DFT results

crystal	system	theory	remark	stable charge state with the Fermi level at the VBM of orthorhombic HfO<sub>2</sub> [e]	preferred charge state with E<sub>F</sub> at the bottom of the conduction band of orthorhombic HfO<sub>2</sub> [e]
O vacancy close to the o-HfO<sub>2</sub>(100)/a-SiO<sub>2</sub> heterointerface	4.4 Å into the amorphous SiO2 from interface 1, at a site bonded to 2 Si	TASK	one site in one model; shallow levels aren't counted	2	0.00
O vacancy close to the o-HfO<sub>2</sub>(100)/a-Al<sub>2</sub>O<sub>3</sub> heterointerface	0.1 Å into the amorphous Al2O3 from interface 2, at a site bonded to 2 Al + 2 Hf	DFT (r2SCAN)	one site in one model; shallow levels aren't counted; a lower structure may be missing	2	-2